Simulation summary

Calculations on MgNiGe2O6 (R3) with r²SCAN+U yield a ρ<sub>calc</sub> of 5.57 g/cc and an energy relative to the most stable decomposition products of 16 meV per atom. Calculations on CoP3 (Im-3) with r²SCAN yield a ρ<sub>calc</sub> of 4.44 g/cc, an energy relative to the most stable decomposition products of -122 meV per atom and a cohesive energy per atom of 4.23 eV per atom. Experiment gives it a density of 4.41 g/cm³ (skutterudite, 298 K, X-ray density). With r²SCAN, we obtain for Ta<sub>6</sub>W<sub>3</sub>Mo (P2<sub>1</sub>/m) a ρ<sub>calc</sub> of 16.93 g/cc, an energy relative to the most stable decomposition products of 21 meV per atom, a cohesive energy per atom of 7.82 eV per atom and an electronic density of states at the Fermi level N(E<sub>F</sub>) of 0.88 per eV per atom. Calculations on NaLu(SO<sub>4</sub>)<sub>2</sub> (I-4) with r²SCAN yield a ρ<sub>calc</sub> of 5.07 g/cc, an energy relative to the most stable decomposition products of 72 meV per atom and a cohesive energy per atom of 4.98 eV per atom. With GGA-PBEsol, we obtain for LaIr<sub>2</sub>Ga<sub>2</sub> (P4/nmm) a ρ<sub>calc</sub> of 11.87 g/cc and an electronic density of states at the Fermi level N(E<sub>F</sub>) of 0.43 per eV per atom. Calculations on KCeS2 (R-3m) with r²SCAN yield a ρ<sub>calc</sub> of 3.55 g/cc, an energy relative to the most stable decomposition products of -133 meV per atom and a cohesive energy per atom of 4.84 eV per atom. With r²SCAN, we obtain for CaSn<sub>4</sub>Te<sub>5</sub> (R-3m) a ρ<sub>calc</sub> of 5.86 g/cc, an energy relative to the most stable decomposition products of 22 meV per atom and a cohesive energy per atom of 3.21 eV per atom. With r²SCAN+rVV10, we obtain for In<sub>3</sub>AlSb<sub>4</sub> (P-43m) a ρ<sub>calc</sub> of 5.37 g/cc, an energy relative to the most stable decomposition products of 6 meV per atom and a cohesive energy per atom of 3.06 eV per atom. With HSE06+D3, we obtain for BiSb2Te3 (P-3m1) a ρ<sub>calc</sub> of 7.48 g/cc and an energy relative to the most stable decomposition products of 7 meV per atom. With r²SCAN, we obtain for Ca<sub>24</sub>Ru<sub>5</sub>ReO<sub>36</sub> (P-3) a ρ<sub>calc</sub> of 4.41 g/cc, an energy relative to the most stable decomposition products of 41 meV per atom and a cohesive energy per atom of 5.60 eV per atom. Calculations on Zn<sub>3</sub>SeS<sub>2</sub> (P3m1) with r²SCAN+rVV10 yield a ρ<sub>calc</sub> of 4.61 g/cc, an energy relative to the most stable decomposition products of 11 meV per atom and a cohesive energy per atom of 3.23 eV per atom. Calculations on CsMo6Te7 (R-3) with r²SCAN+rVV10 yield a ρ<sub>calc</sub> of 6.80 g/cc, an energy relative to the most stable decomposition products of 1 meV per atom, a cohesive energy per atom of 4.33 eV per atom and an electronic density of states at the Fermi level N(E<sub>F</sub>) of 0.31 per eV per atom.